Computed values

| Formula | Case | Theory | Remark | Energy of molecular adsorption, with negative values meaning bound [eV] |
|---|---|---|---|---|
| amorphous Si3N4 with 4.3 NH2 and 4.3 NH per nm², carrying the product of N-H* + Ru(EtCp)2 → N-Ru(EtCp)* + EtCpH | H2 adsorbed, 1.16 nm² cell | ωB97M-V//r²SCAN+rVV10 | not checked against measurements; one patch of a glass that a learned potential made; the precursor's own reaction is doubtful; the slab has a lower form | -0.14 |
| clean Mo(110) surface | Mo(CO)6 adsorbed on a full inhibitor layer of pyrrole (bound by pyrrole → C4H4N* + ½ H2; 4.6 per nm²), less one molecule per cell,, 1.54 nm² cell | r²SCAN+rVV10 | not checked against measurements | -0.57 |
| a-SiO2 (4.1 OH/nm²) | butanoic acid adsorbed, 1.45 nm² cell | rev-vdW-DF2//r²SCAN+rVV10 | not checked against measurements; one patch of a glass that a learned potential made; the slab has a lower form | -1.25 |
| clean Cu(111) surface | 2,2,6,6-tetramethyl-3,5-heptanedione (enol) adsorbed, 1.48 nm² cell | rev-vdW-DF2//r²SCAN+rVV10 | this method missed its lab check on desorption | -0.69 |
| clean W(110) surface | HfI4 adsorbed on a full inhibitor layer of 3-hexyne (bound by hexyne → C6H9* + ½ H2; 3.4 per nm²), 1.48 nm² cell | optB88-vdW//r²SCAN+rVV10 | not checked against measurements | -0.73 |
| a-HfO2 (6.7 OH/nm²) | bis(cyclopentadienyl)dimethylhafnium adsorbed on a full inhibitor layer of aniline (bound by aniline + OH* → C6H6N* + H2O; 4.2 per nm²), less one molecule per cell,, 1.19 nm² cell | optB88-vdW//r²SCAN+rVV10 | not checked against measurements; one patch of a glass that a learned potential made | -0.97 |
| bare Ru(0001) | bis(ethylcyclopentadienyl)ruthenium adsorbed on a full inhibitor layer of CF3COOH (bound by CF3COOH → C2O2F3* + ½ H2; 6.3 per nm²), less one molecule per cell,, 1.57 nm² cell | r²SCAN+rVV10 | not checked against measurements; the inhibitors move aside, over an unknown barrier | -0.94 |
| Cu2O(100) model of the Cu native oxide, with 5.6 bridging OH sites per nm² | MoCl5 adsorbed on a full inhibitor layer of acetylacetone (enol) (bound by Hacac + OH* → C5H7O2* + H2O; 2.8 per nm²), less one molecule per cell,, 1.43 nm² cell | r²SCAN+rVV10 | not checked against measurements | -2.72 |
| AlN(0001) with three NH2 and one NH3 per four surface Al atoms | (cyclopentadienyl)trimethoxohafnium adsorbed, 1.00 nm² cell | ωB97M-V//r²SCAN+rVV10 | not checked against measurements; the polar slab has an unscreened field | -0.88 |
| bare TiN(100) | TiCl4 adsorbed on a full inhibitor layer of bis(dimethylamino)dimethylsilane (bound by SiMe2(NMe2)2 → SiC4H12N* + C2H6N*; 1.1 per nm²), 1.78 nm² cell | optB88-vdW//r²SCAN+rVV10 | not checked against measurements | -2.69 |
| clean Co(0001) surface | MoO2Cl2 adsorbed on a full inhibitor layer of acetylacetone (enol) (bound by Hacac → C5H7O2* + ½ H2; 2.7 per nm²), 1.47 nm² cell | optB88-vdW//r²SCAN+rVV10 | not checked against measurements; the adsorbed precursor is ionized, so this holds only at about one per cell | -0.61 |
| clean Pt(111) surface | HfCl4 adsorbed on a full inhibitor layer of bis(dimethylamino)dimethylsilane (bound by SiMe2(NMe2)2 → SiC6H17N2* + ½ H2; 1.2 per nm²), less one molecule per cell,, 1.67 nm² cell | r²SCAN+rVV10 | not checked against measurements; a better pose may have been missed | -2.48 |
| bare C54-TiSi2(001) | tetrakis(dimethylamido)molybdenum adsorbed, 1.57 nm² cell | rev-vdW-DF2//r²SCAN+rVV10 | not checked against measurements; the slab has a lower form | -4.27 |
| a-TiO2 (4.1 OH/nm²) bearing O-MoCl4* from O-H* + MoCl5 → O-MoCl4* + HCl | H2 adsorbed, 1.46 nm² cell | HSE06-D3(BJ)//r²SCAN+rVV10 | not checked against measurements; one patch of a glass that a learned potential made | -0.12 |
| a-Al2O3 (7.2 OH/nm²) | bis(ethylcyclopentadienyl)ruthenium adsorbed on a full inhibitor layer of ethanol (bound by EtOH + OH* → C2H5O* + H2O; 5.4 per nm²), less one molecule per cell,, 1.11 nm² cell | r²SCAN+rVV10 | not checked against measurements; one patch of a glass that a learned potential made; the slab has a lower form | -0.86 |
| hydroxylated hexagonal La2O3(0001) (10.0 OH/nm²) | aniline adsorbed, 1.20 nm² cell | HSE06-D3(BJ)//r²SCAN+rVV10 | not checked against measurements; includes a rearrangement of the surface; the slab has a lower form; the surface has many forms, and lower ones may exist | -1.30 |